We ran DFT (LDA) on Zn<sub>2</sub>AgS<sub>4</sub> (space group Fd-3m, no. 227) (remark: doubtful: it includes the strain energy of another functional's geometry) and found that its heat of formation is -0.21 eV per atom.
We ran DFT (r2SCAN) on GdCu<sub>2</sub>Ge<sub>2</sub> (space group I4/mmm, no. 139) (remark: doubtful: it includes the strain energy of another functional's geometry) and found that its heat of formation is -0.54 eV per atom.
We ran DFT (r2SCAN) on Au<sub>2</sub>CdSiS<sub>3</sub>Te (space group Cm, no. 8) (remark: doubtful: it includes the strain energy of another functional's geometry) and found that its heat of formation is -0.31 eV per atom.
When CoOBr (space group Pmmn, no. 59) is calculated with DFT (LDA) (remark: doubtful: it includes the strain energy of another functional's geometry), the heat of formation is -1.01 eV per atom.
We ran DFT (PBEsol) on HfZrC<sub>2</sub> (space group P3m1, no. 156) and found that its heat of formation is -0.88 eV per atom.
We ran DFT (PBEsol) on LuCo (space group Pm-3m, no. 221) and found that its heat of formation is -0.22 eV per atom.
We ran hybrid DFT (HSE06) on Co<sub>3</sub>P (tricobalt phosphide) (space group I-4, no. 82) (remark: doubtful: it includes the strain energy of another functional's geometry) and found that its heat of formation is -0.26 eV per atom.
When CGe<sub>14</sub>Si (space group P3m1, no. 156) is calculated with SCAN (remark: doubtful: it includes the strain energy of another functional's geometry), the heat of formation is 0.20 eV per atom.
When Ge3Si5C8 (space group P3m1) is calculated with r2SCAN+rVV10, the heat of formation is 0.51 eV per atom.
We ran DFT (PBEsol) on Mg<sub>5</sub>Sc<sub>3</sub> (space group I4/mmm, no. 139) and found that its heat of formation is -0.03 eV per atom.
We ran BLYP on Cu2CdGeS3Se (space group Cm) (remark: doubtful: it includes the strain energy of another functional's geometry) and found that its heat of formation is -0.38 eV per atom.
When Ca<sub>4</sub>SSe<sub>3</sub> (space group R-3m, no. 166) is calculated with PET-MAD-S 1.6 (machine-learned potential), the heat of formation is -2.36 eV per atom.
When FeCoSi (space group P6<sub>3</sub>/mmc, no. 194) is calculated with DFT (PBEsol), the heat of formation is -0.43 eV per atom.
We ran rev-vdW-DF2 on InB<sub>3</sub>P<sub>4</sub> (space group P3m1, no. 156) and found that its heat of formation is -0.16 eV per atom.
When SrZn<sub>2</sub>PbTe<sub>4</sub> (space group P2/m, no. 10) is calculated with hybrid DFT (HSE06), the heat of formation is -0.67 eV per atom.
When AuGaCl<sub>4</sub> (space group P-1, no. 2) is calculated with SCAN+rVV10 (remark: doubtful: it includes the strain energy of another functional's geometry), the heat of formation is -0.95 eV per atom.
We ran DFT (r2SCAN) on BaSr<sub>3</sub>Pd (space group I4mm, no. 107) and found that its heat of formation is -0.30 eV per atom.
We ran rev-vdW-DF2 on WRe<sub>2</sub>S<sub>6</sub> (space group P-6m2, no. 187) and found that its heat of formation is -0.57 eV per atom.
When Zr5In3 (space group Cmmm) is calculated with PET-OMAD-S (machine-learned potential), the heat of formation is -0.31 eV per atom.
We ran DFT (r2SCAN) on Si5GeN8 (space group Cc) (remark: doubtful: it includes the strain energy of another functional's geometry) and found that its heat of formation is -1.14 eV per atom.
We ran SevenNet-0 (machine-learned potential) on Mo<sub>8</sub>Ni (space group I4/mmm, no. 139) and found that its heat of formation is -0.04 eV per atom.
When C<sub>5</sub>H<sub>9</sub>NO<sub>3</sub>S (space group P1, no. 1) is calculated with rVV10, the heat of formation is -0.49 eV per atom.
We ran SevenNet-0 (machine-learned potential) on Sr<sub>2</sub>Au<sub>3</sub>AlGe<sub>4</sub> (space group P-4m2, no. 115) and found that its heat of formation is -0.51 eV per atom.
We ran optPBE-vdW on PbZnBiH (space group P3m1, no. 156) and found that its heat of formation is 0.17 eV per atom.